Simulation summary

crystal; system; method; remark; result
protolytic elimination of HF from IrF6 + CH3OH to form Ir(CH3O)F5 in the gas phase; -; CCSD(T)//ωB97X-D3(BJ); "the same calculation in ωB97M-V missed its lab check on transition metals' reaction enthalpies; a large T1 diagnostic; strong spin-orbit coupling is left out"; H(products) − H(reactants) at 298 K -68.5 kJ mol⁻¹
Ga2O3 in the amorphous phase; "Ga atom (bonded to 4 O; 3.64 Å from the defect) at an O vacancy holding one H (charge +1; as H on metal; the missing O was bonded to 4 Ga; nearest metals Ga at 1.8 Å, Ga at 2.1 Å, Ga at 2.2 Å, Ga at 2.3 Å and Ga at 3.4 Å)"; r2SCAN; "such values missed their lab check; a learned potential made the glass"; "⁷¹Ga quadrupole coupling C_Q (eQV_zz/h) -17.3 MHz; asymmetry η_Q of the quadrupole coupling tensor 0.26"